[r²SCAN+D3(BJ)-ATM] tetragonal ScOF (P41212, tetragonal), Cl-on-O substitution (ClO), 12.5% Cl substitution: total spin moment per cell = 1 μB, maximum site-projected spin moment = 0.296 μB
[vdW-DF-C09] tetragonal HfV2WO10 (P4, tetragonal), Si-on-vanadium substitution (Si_V), substitution level 1/4 (remark: doubtful: the run may have ended in a false, metastable or unconverged electronic or spin state): total spin moment per cell = 0.121 μB, maximum site-projected spin moment = 0.038 μB
[TASK] triclinic NiBiAsO5 (P-1, triclinic), Co-on-Ni substitution (CoNi), substitution level 1/4: total spin moment per cell = 9.005 μB, maximum site-projected spin moment = 2.753 μB
[AM05] NiO2, F-on-O substitution (FO) in a sheet, substitution level 1/24: total spin moment per cell = 1 μB, maximum site-projected spin moment = 0.206 μB